{"compound": "LiHgPb2", "space_group": "P4/mmm", "method": "r2SCAN meta-GGA", "ρ [g/cm^3]": 10.40, "cohesive energy of the solid [eV atom⁻¹]": 2.09, "electronic DOS g(EF) [per eV per atom]": 0.349}
{"compound": "MnGeBO5", "space_group": "Pnma", "method": "r2SCAN+U", "ρ [g/cm^3]": 4.40, "formation energy with respect to competing phases [meV atom⁻¹]": 51}